Within HSE06 on r2SCAN geometries, an O atom (neighbours Ga at 1.93 Å (which has 5 O), Zn at 1.95 Å (4 O), In at 2.13 Å (6 O), Zn at 2.27 Å (5 O); 2.52 Å from the defect) at interstitial H (charge 0; as H on metal; nearest metals Zn at 1.8 Å, Ga at 2.5 Å, Ga at 2.6 Å, Ga at 2.8 Å and Zn at 2.9 Å) in InGaZnO₄ in the amorphous state (remark: a learned potential made the glass; the structure isn't a minimum in HSE06; this form is never the stable one in HSE06) is found to have a net s spin on the atom (in its PAW sphere) of 0.004 electrons and a net p spin on the atom (in its PAW sphere) of 0.067 electrons.